Calculated properties

- zinc blende Al$_{0.67}$Sc$_{0.33}$N co-doped with 4.17% Zn and 4.17% Ti on the cation sites, unstressed, disorder represented by a single Al$_{28}$Sc$_{16}$Ti$_2$Zn$_2$N$_{48}$ quasirandom cell: HSE06 on r2SCAN+rVV10 geometries (remark: this method missed its lab check) theoretical bandgap (counting any defect levels) 3.31 eV
- polar orthorhombic (Pca21) HfO2 with Gd on 3.12% of the cation sites and Ta on 3.12% of the cation sites, stress-free, one quasi-random Hf30GdTaO64 cell: HSE06 on r2SCAN+rVV10 geometries (remark: not checked against measurements; 4f levels left out) theoretical bandgap (counting any defect levels) 5.36 eV
- antipolar Pbca phase of ZrO$_2$ with 3.12% of the cations replaced by Gd, another 3.12% by Ga and 1.56% of the O atoms removed for charge compensation, unstressed, disorder represented by a single Zr$_{30}$GdGaO$_{63}$ quasirandom cell: DFT (LDA) (remark: not checked against measurements; 4f levels left out) theoretical bandgap (counting any defect levels) 3.70 eV
- Sc-doped rutile TiO$_2$ with 2 Sc replacing Ti and 1 O vacancy per 8 formula units, 0% biaxially strained (110) film, most stable arrangement identified, orthorhombic Imm2: DD-PBE0 on r2SCAN+rVV10 geometries (remark: not checked against measurements; for one orientation of the dopants) theoretical bandgap 3.88 eV
- 5-layer stack of WSe2 in AbA BcB CaC AcA CbC stacking, stacking notation starts at the bottom, capitals mark anions: HSE06 on r2SCAN+rVV10 geometries (remark: not checked against measurements) theoretical bandgap 1.63 eV
- Gd-doped monoclinic HfO$_2$ (P21/c) with Gd on 6.25% of cation sites and charge-compensating vacancies on 1.56% of O sites, epitaxially strained to the (001) plane of the polar phase at -3% biaxial strain, in its own lowest-energy orientation, single Hf$_{30}$Gd$_2$O$_{63}$ SQS: r2SCAN+rVV10 (remark: not checked against measurements; 4f levels left out) theoretical bandgap (counting any defect levels) 4.20 eV
- wurtzite Al0.83Sc0.17N with Ga on 33.3% of the cation sites, stress-free, one quasi-random Al24Ga16Sc8N48 cell: HSE06 on r2SCAN+rVV10 geometries (remark: this method missed its lab check) theoretical bandgap (counting any defect levels) 4.55 eV
- 4-layer stack of InSe in AbbA BccB AbbA BccB stacking, stacking notation starts at the bottom, capitals mark anions: HSE06 on r2SCAN+rVV10 geometries (remark: not checked against measurements) theoretical bandgap 1.51 eV
- lanthanum–cerium co-doped tetragonal ZrO$_2$ (P42/nmc), on 6.25% and 3.12% of cation sites respectively, with 1.56% of O sites vacant as compensation, unstressed, disorder represented by a single Zr$_{29}$La$_2$CeO$_{63}$ quasirandom cell: hybrid DFT (HSE06) (remark: not checked against measurements; the tetragonal cell is distorted, and is tetragonal only on average) theoretical bandgap (counting any defect levels) 4.13 eV
- perovskite (SrTiO$_3$)_8 cell with Y occupying 1 and Nb occupying 1 of the Ti positions, most stable arrangement identified, P1 cell fully relaxed at 0 GPa: DD-PBE0 on r2SCAN+rVV10 geometries (remark: not checked against measurements) theoretical bandgap 3.82 eV
- layered hexagonal AlN co-doped with 25 cat% Zn and 25 cat% Hf, held flat, unstressed, disorder represented by a single Al$_{24}$Zn$_{12}$Hf$_{12}$N$_{48}$ quasirandom cell: r2SCAN+rVV10 (remark: the same calculation in HSE06 missed its lab check) theoretical bandgap (counting any defect levels) 1.34 eV
- ilmenite phase of SrGeO$_3$, R$\bar{3}$, cell relaxed at zero pressure: HSE06 on r2SCAN+rVV10 geometries (remark: not checked against measurements; the ilmenite-type cell's phonons weren't tested) theoretical bandgap 5.38 eV
- antipolar orthorhombic ZrO$_2$ (Pbca) with 3.12% of the cations replaced by Ta and 1.56% of the anions by N, unstressed, disorder represented by a single Zr$_{31}$TaO$_{63}$N quasirandom cell: HSE06 on r2SCAN+rVV10 geometries (remark: not checked against measurements) theoretical bandgap (counting any defect levels) 4.98 eV
- (10$\bar{1}$0) 180° domain wall in wurtzite BeO, zigzag-type domain wall, IDB* configuration, strained biaxially by +2% transverse to the polar axis: r2SCAN+rVV10 (remark: not checked against measurements; small changes of the gap are unreliable) theoretical bandgap (of a single domain, on the supercell's k-mesh) 8.10 eV, theoretical bandgap (with the walls, on the supercell's k-mesh) 8.00 eV, upward shift of the valence band top from its single-domain position 0.06 eV, CBM relative to the single-domain CBM -0.04 eV
- Hf$_{0.5}$Zr$_{0.5}$O$_2$ (polar orthorhombic, No. 29) doped with Gd on 6.25% of cation sites and F on 3.12% of anion sites, unstressed, disorder represented by a single Hf$_{15}$Zr$_{15}$Gd$_2$O$_{62}$F$_2$ quasirandom cell: HSE06 on r2SCAN+rVV10 geometries (remark: not checked against measurements; 4f levels left out) theoretical bandgap (counting any defect levels) 5.71 eV
- HfO$_2$ + 37.5 at.% Sn (cation basis), orthorhombic Pbca, antipolar, unstressed, disorder represented by a single Hf$_{20}$Sn$_{12}$O$_{64}$ quasirandom cell: DFT (LDA) (remark: not checked against measurements) theoretical bandgap (counting any defect levels) 2.98 eV
- antipolar orthorhombic (Pbca) HfO2 with Ta on 6.25% of the cation sites and N on 3.12% of the anion sites, stress-free, one quasi-random Hf30Ta2O62N2 cell: DFT (r2SCAN) (remark: not checked against measurements) theoretical bandgap (counting any defect levels) 4.02 eV
- rutile TiO2 with 2 Al for Ti and 1 O vacancy in 8 formula units, lowest arrangement found, (001) film at -2% biaxial strain, space group Cm: DD-PBE0 on r2SCAN+rVV10 geometries (remark: not checked against measurements) theoretical bandgap 3.82 eV
- Al$_{0.75}$Sc$_{0.25}$N, layered hexagonal, buckling suppressed by constraint, Ge dopant on 12.5% and compensating V$_{cation}$ on 4.17% of cation sites, unstressed, disorder represented by a single Al$_{28}$Sc$_{12}$Ge$_6$N$_{48}$ quasirandom cell: HSE06 on r2SCAN+rVV10 geometries (remark: this method missed its lab check) theoretical bandgap (counting any defect levels) 3.35 eV
- ytterbium-doped HfO$_2$ in the polar Pca2_1 phase, Yb on 12.5% of cation sites with compensating V_O on 3.12% of O sites, fully relaxed, one Hf$_{28}$Yb$_4$O$_{62}$ SQS, uniform shift-across (SA) switching path through Pbcm, O passing through the cation planes: HSE06 on r2SCAN+rVV10 geometries (remark: 4f levels left out) theoretical bandgap (at the transition state) 4.90 eV
- m-HfO$_2$ (P21/c), in-plane lattice fixed to the polar phase's (111) plane at 0% biaxial strain, most stable orientation of this phase: DFT (LDA) (remark: not checked against measurements; the monoclinic phase is strongly distorted) theoretical bandgap 4.49 eV
- 3-layer stack of GaS in AbbA BccB CbbC stacking, stacking notation starts at the bottom, capitals mark anions: HSE06 on r2SCAN+rVV10 geometries (remark: not checked against measurements) theoretical bandgap 2.65 eV
- La-doped layered hexagonal Al$_{0.75}$Sc$_{0.25}$N (8.33% of cation sites, layers held flat), in-plane cell vectors of the wurtzite phase's (0001) plane scaled by +2% biaxial strain, one special quasi-random Al$_{32}$Sc$_{12}$La$_4$N$_{48}$ cell: HSE06 on r2SCAN+rVV10 geometries (remark: this method missed its lab check) theoretical bandgap (counting any defect levels) 2.50 eV
- HfO$_2$ + 6.25 at.% Si (cation basis), orthorhombic Pbca, antipolar, epitaxially strained to the (111) plane of the polar phase at -1% biaxial strain, in its own lowest-energy orientation, single Hf$_{30}$Si$_2$O$_{64}$ SQS: DFT (PBEsol) (remark: not checked against measurements) theoretical bandgap (counting any defect levels) 3.82 eV
- polar orthorhombic (Pca21) HfO2 with Pb on 6.25% of the cation sites and compensating vacancies on 3.12% of the O sites, stress-free, one quasi-random Hf30Pb2O62 cell, uniform polarization reversal with oxygen crossing the cation planes, through Pbcm: HSE06 on r2SCAN+rVV10 geometries theoretical bandgap (at the transition state) 4.15 eV
- rutile TiO2, (100) film strained 25% of the way to the lattice of SnO2, space group Pnn2: DD-PBE0 on r2SCAN+rVV10 geometries (remark: not checked against measurements) theoretical bandgap 3.02 eV
- strontium-doped Hf$_{0.5}$Zr$_{0.5}$O$_2$ in the polar Pca2_1 phase, Sr on 6.25% of cation sites with compensating V_O on 3.12% of O sites, unstressed, disorder represented by a single Hf$_{15}$Zr$_{15}$Sr$_2$O$_{62}$ quasirandom cell: HSE06 on r2SCAN+rVV10 geometries (remark: not checked against measurements) theoretical bandgap (counting any defect levels) 5.12 eV
- rutile TiO2 with 1 Y for Ti and 1 V for Ti in 8 formula units, lowest arrangement found, stress-free, space group Cm: DD-PBE0 on r2SCAN+rVV10 geometries (remark: not checked against measurements; functionals give different forms of the rutile cell) theoretical bandgap 3.28 eV
- trilayer slab of one MoS$_2$ layer beneath two WS$_2$ layers with atomic planes in the sequence AbA BaB AcA from bottom to top, stacking notation starts at the bottom, capitals mark anions, common in-plane lattice imposed on the layers: rev-vdW-DF2 (remark: not checked against measurements) theoretical bandgap 1.04 eV
- scandium-doped Hf$_{0.5}$Zr$_{0.5}$O$_2$ in the polar Pca2_1 phase, Sc on 6.25% of cation sites with compensating V_O on 1.56% of O sites, epitaxially strained to the (111) plane of the polar phase at -3% biaxial strain, in its own lowest-energy orientation, single Hf$_{15}$Zr$_{15}$Sc$_2$O$_{63}$ SQS: HSE06 on r2SCAN+rVV10 geometries (remark: not checked against measurements) theoretical bandgap (counting any defect levels) 5.00 eV
- 180° domain wall lying on (11$\bar{2}$0) in R3c LiTaO$_3$, Y wall, both axes perpendicular to the polar direction strained by -1%: r2SCAN+rVV10 (remark: not checked against measurements) theoretical bandgap (of a single domain, on the supercell's k-mesh) 4.44 eV, theoretical bandgap (with the walls, on the supercell's k-mesh) 4.09 eV, upward shift of the valence band top from its single-domain position 0.05 eV, CBM relative to the single-domain CBM -0.29 eV
- perovskite phase of NaTaO$_3$, biaxially strained (001) film, ε = 0%, Pnma structure: HSE06 on r2SCAN+rVV10 geometries (remark: not checked against measurements) theoretical bandgap 4.29 eV